crystal & system & theory & remark & result \\
\hline
the reaction CHCHCHCHCC* + O* → CCHCHCHCC* + OH* on Mo(111) & - & harmonic transition-state theory on r2SCAN+rVV10//rev-vdW-DF2 & the same calculation in rev-vdW-DF2 missed its lab check on barriers & log10 of the forward rate constant in s⁻¹ (200 °C, per site at unit coverages) 6.1; log10 of the forward rate constant in s⁻¹ (300 °C, per site at unit coverages) 7.2; log10 of the forward rate constant in s⁻¹ (400 °C, per site at unit coverages) 8.0; log10 of the backward rate constant in s⁻¹ (300 °C, per site at unit coverages) 7.4 \\
CH₃CH₂OH* dissociation to CH₃CHOH* and H* on the PhEt-covered Ru(0001) surface (1.3 PhEt/nm²) & 1.59 nm² cell, PhEt: ethylbenzene & harmonic transition-state theory on optB88-vdW//rev-vdW-DF2 & the same calculation in rev-vdW-DF2 missed its lab check on clean surfaces' barriers & log10 of the forward rate constant in s⁻¹ (200 °C) 4.3; log10 of the forward rate constant in s⁻¹ (300 °C) 5.7; log10 of the forward rate constant in s⁻¹ (400 °C) 6.8; log10 of the backward rate constant in s⁻¹ (300 °C, per site at unit coverages) 5.1 \\